First-principles data

## (101)-oriented alpha-cristobalite SiO₂ with 4.9 Q3 Si-OH surface sites per nm², band of the C-O stretch of CO bonded to Ru (the higher in wavenumber of 2 such; one mode per cell) at the reacting site after the step O-Ru(C5H5)(CO)2* + H2O → O-Ru(OH)(CO)2* + CpH (earlier: RuCpEt(CO)2 binds at O-H and loses Et as C2H6), 1.6 nm² surface cell
rev-vdW-DF2 results
remark: the product may have lower forms
mean bond length ⟨r⟩ of the stretching bonds: 1.155 Å